DFT results

Calculations on orthorhombic Ba2Mg2B2TeO10 in Cmce with r²SCAN yield a number of electrons in occupied 5p states per Ba atom of 5.9, a DOS-weighted average of E − E_VBM over occupied Ba 5p states of -10.31 eV, a number of electrons in occupied 2p states per B atom of 1.1, a DOS-weighted average of E − E_VBM over occupied B 2p states of -4.59 eV, a number of electrons in occupied 5s states per Te atom of 0.7 and a DOS-weighted average of E − E_VBM over occupied Te 5s states of -9.29 eV.
With r²SCAN, we obtain for monoclinic La2Cu2Al3 in C2/m an E_f of -0.41 eV per atom.
Calculations on KVHSe2O7 in P21/m with r2SCAN+U yield a bulk modulus K of 37 GPa.
With r²SCAN, we obtain for orthorhombic Sc3Pd2Ga7 in Cmmm a V/N of 17.6 A^3/atom.
With r2SCAN+U, we obtain for monoclinic CuCo3(PO4)4 in Pm an average Bader volume per Cu atom of 9.5 Å3, an average Bader volume per Co atom of 8.0 Å3, an average Bader volume per P atom of 2.8 Å3 and an average Bader volume per O atom of 14.3 Å3.
With r²SCAN, we obtain for Mg3PdAu in Cmcm a Drude plasma energy ħΩ_p of 6.66 eV, a √⟨v_F²⟩ of 10.2 ×10⁵ m/s, a λ × ρ0 of 11.8 ×10⁻¹⁶ Ω m², a plasma frequency along the direction where it is lowest of 5.48 eV, a ħω_p (max) of 7.25 eV and a product of resistivity and electron mean free path along the most favourable axis of 10.0 ×10⁻¹⁶ Ω m².
With r²SCAN, we obtain for La2RhIn3 in Pmm2 a Drude plasma energy ħΩ_p of 3.30 eV, a √⟨v_F²⟩ of 4.00 ×10⁵ m/s, a λ × ρ0 of 19.9 ×10⁻¹⁶ Ω m², a plasma frequency along the direction where it is lowest of 2.16 eV, a ħω_p (max) of 4.56 eV and a product of resistivity and electron mean free path along the most favourable axis of 11.4 ×10⁻¹⁶ Ω m².
Calculations on monoclinic La2IrO6 in P21/c with r2SCAN shifted to the HSE06 gap yield a static refractive index n(0) of 2.39, an optical dielectric constant of 5.70, a real part of the complex refractive index at 589 nm of 2.87, a long-wavelength refractive-index anisotropy of 0.093, a double refraction for 589 nm light of 0.284 and a lowest photon energy with direct absorption coefficient α_dir ≥ 1 μm⁻¹ of 2.16 eV.